Simulation summary

IrPd₄Pt₁₅ [No. 123]; r2SCAN; net magnetization: 0.15 T; spin polarization at E_F: -8 %
C₂H₁₂CuN₈O₈ [No. 15]; r2SCAN+rVV10; net magnetization: 0.043 T
CsCuCoBr₅ [No. 2]; r2SCAN+U+rVV10; net magnetization: 0.099 T
TiTa3Fe8 [R3m]; r2SCAN; net magnetization: 1.13 T; spin polarization at E_F: 23 %